PET-OMat-S (machine-learned potential) run on Ba6P5Sb (P31m) finished: wavenumber of the lowest-lying optical phonon at the Brillouin zone centre (negative if imaginary) = 55.86 cm-1
rev-vdW-DF2 run on HfSe6SnZr (P312) finished: wavenumber of the lowest-lying optical phonon at the Brillouin zone centre (negative if imaginary) = 38.15 cm-1
MACE-MPA-0 (machine-learned potential) run on Co3Fe2Sn (P-3m1) finished: wavenumber of the lowest-lying optical phonon at the Brillouin zone centre (negative if imaginary) = 78.91 cm-1
r²SCAN+D3(BJ) run on PbTe2Zn (R3m), biaxial ε∥ = +1%, (0001) plane finished: wavenumber of the lowest-lying optical phonon at the Brillouin zone centre (negative if imaginary) = 24.89 cm-1
PET-OMat-S (machine-learned potential) run on AlRhRu2 (P4/mmm) finished: wavenumber of the lowest-lying optical phonon at the Brillouin zone centre (negative if imaginary) = -86.00 cm-1
r²SCAN run on MoP (P63/mmc), biaxial ε∥ = -1%, (0001) plane finished: wavenumber of the lowest-lying optical phonon at the Brillouin zone centre (negative if imaginary) = 170.5 cm-1
rVV10 run on CClF3 (Cmc21), P = 4 GPa finished: wavenumber of the lowest-lying optical phonon at the Brillouin zone centre (negative if imaginary) = 57.31 cm-1
SevenNet-l3i5 (machine-learned potential) run on BiSSbTe2 (Imm2) finished: wavenumber of the lowest-lying optical phonon at the Brillouin zone centre (negative if imaginary) = -55.91 cm-1
MACE-MPA-0 (machine-learned potential) run on IrO4Pb2 (I4/mmm) finished: wavenumber of the lowest-lying optical phonon at the Brillouin zone centre (negative if imaginary) = -79.25 cm-1
DFT-LDA run on Hg2PoTe (P4/mmm) finished: wavenumber of the lowest-lying optical phonon at the Brillouin zone centre (negative if imaginary) = 14.65 cm-1
PET-OMAD-S (machine-learned potential) run on Al2Hg5 (C2/c) finished: wavenumber of the lowest-lying optical phonon at the Brillouin zone centre (negative if imaginary) = 18.10 cm-1
r²SCAN run on AgCaPb2 (P4/nmm) finished: wavenumber of the lowest-lying optical phonon at the Brillouin zone centre (negative if imaginary) = 13.56 cm-1
PET-OMAD-S (machine-learned potential) run on Au2HgSiSeTe3 (P1) finished: wavenumber of the lowest-lying optical phonon at the Brillouin zone centre (negative if imaginary) = 18.19 cm-1
HISS run on At2Mg (I-42d) finished: wavenumber of the lowest-lying optical phonon at the Brillouin zone centre (negative if imaginary) = 23.94 cm-1
PET-OMat-S (machine-learned potential) run on GeHfNbSi (P21/m) finished: wavenumber of the lowest-lying optical phonon at the Brillouin zone centre (negative if imaginary) = 105.5 cm-1
GGA-PBEsol run on O5Ta2 (Cmmm), initial space group Cmmm finished: wavenumber of the lowest-lying optical phonon at the Brillouin zone centre (negative if imaginary) = 10.24 cm-1, mean electronic dielectric constant ε∞ = 5.492, n∞ (orientational average) = 2.343 [experiment: O5Ta2 (phase not stated): electronic permittivity = 4.84 (from refractive index squared), refractive index = 2.28 (at 400 nm)]